When the C2Ge5Si3 (100) surface (space group Imm2) (5.4 Å slab) is calculated with GGA-PBEsol, the computed energy band gap is 0.00 eV.